{"formula": "individual Cl atom on the (211) surface of W", "xc": "DFT-PBEsol", "shortest interatomic distance to W at the top of the lowest hopping barrier [Å]": 2.28, "transition-state height above the clean surface's topmost atom, for the lowest-barrier hop [Å]": 2.41, "net atomic charge from Bader analysis at the saddle of the easiest hop [e]": -0.54, "absolute Hirshfeld spin moment of the adatom at the saddle point of the easiest hop [μ_B]": 0.00}